Relaxed structures from a DFT study of a free-standing (011) film of 8 cation layers cut from polar orthorhombic (Pca21) HfO2; polar axis c, with 1 × (O replaced by N on the positive face and O replaced by F on the negative face) per 37 Å² cell

They can include metastable forms, forms that only their symmetry keeps from distorting, and reference structures, such as a clean host or a free molecule. Many lattices were held, and may come from another functional. Learned potentials proposed many of the starting structures, and made any amorphous part.

A film (1 F, 16 Hf, 1 N and 30 O atoms), relaxed in r2SCAN+rVV10:
48
Lattice="5.2247 0 0 0 7.1084 0 0 0 27.2" pbc="T T F"
O 1.406 1.647 7.011
O 4.111 1.66 6.98
O 1.088 5.3 7.17
Hf 0.201 0.048 7.322
O 3.803 4.608 7.424
Hf 0.137 3.325 7.551
Hf 2.782 1.651 8.636
O 4.02 6.939 8.741
Hf 2.519 5.239 8.78
O 1.344 0.072 8.995
N 1.628 3.382 9.113
O 4.404 2.73 9.256
O 3.874 5.097 10.483
Hf 5.034 6.997 10.637
O 3.239 0.964 10.827
Hf 0.22 3.587 10.79
O 1.278 5.43 10.809
O 0.681 1.557 11.377
O 3.984 3.33 12.313
Hf 2.79 5.193 12.335
Hf 2.458 1.732 12.499
O 1.395 3.623 12.592
O 4.551 6.348 12.594
O 1.947 6.861 13.155
O 3.856 1.544 14.09
Hf 5.042 3.393 14.188
Hf 0.182 7.082 14.282
O 1.233 1.833 14.381
O 3.283 4.555 14.368
O 0.669 5.092 14.893
O 3.987 6.847 15.837
Hf 2.781 1.645 15.921
Hf 2.417 5.242 16.035
O 1.38 0.033 16.164
O 4.522 2.82 16.196
O 1.894 3.296 16.703
O 3.805 5.097 17.644
Hf 5.049 6.907 17.646
O 3.333 1.011 17.879
O 1.201 5.351 17.95
Hf 0.087 3.484 18.029
O 0.677 1.485 18.421
Hf 2.683 5.118 19.406
Hf 2.392 1.677 19.477
O 3.854 3.255 19.48
F 4.617 6.207 19.622
O 1.408 3.552 19.75
O 2.254 6.937 20.22

A film (1 F, 16 Hf, 1 N and 30 O atoms), relaxed in r2SCAN+rVV10:
48
Lattice="5.2247 0 0 0 7.1084 0 0 0 27.2" pbc="T T F"
O 1.576 1.497 6.988
O 4.309 1.507 7.005
O 4.293 4.896 7.023
O 1.514 5.165 7.28
Hf 0.263 3.223 7.432
Hf 0.347 6.917 7.366
Hf 2.909 1.503 8.592
Hf 3.026 4.883 8.616
O 4.037 6.791 8.737
N 4.23 3.149 9.003
O 1.284 0.129 9.079
O 1.634 3.21 9.056
O 3.812 5.154 10.571
O 3.332 1.073 10.747
Hf 0.137 3.541 10.743
Hf 5.082 6.94 10.654
O 1.199 5.3 10.801
O 0.698 1.577 11.312
O 3.999 3.337 12.302
Hf 2.737 5.178 12.346
Hf 2.464 1.729 12.454
O 1.403 3.58 12.6
O 4.506 6.385 12.618
O 1.898 6.884 13.059
O 3.839 1.556 14.077
Hf 5.052 3.393 14.176
Hf 0.167 7.093 14.278
O 1.227 1.821 14.374
O 3.285 4.557 14.366
O 0.681 5.102 14.861
O 3.982 6.852 15.83
Hf 2.775 1.65 15.908
Hf 2.415 5.241 16.031
O 1.381 0.03 16.159
O 4.521 2.824 16.187
O 1.888 3.299 16.693
O 3.802 5.1 17.639
Hf 5.047 6.911 17.64
O 3.332 1.017 17.871
O 1.195 5.351 17.943
Hf 0.083 3.483 18.022
O 0.676 1.487 18.414
Hf 2.679 5.119 19.399
Hf 2.39 1.679 19.47
O 3.851 3.258 19.475
F 4.613 6.213 19.614
O 1.406 3.552 19.743
O 2.25 6.938 20.212
